Computed values

Within r2SCAN, the Σ5 (210)[001] symmetric tilt grain boundary in diamond-cubic Si is found to have a shortest Si-Si distance of 2.32 Å.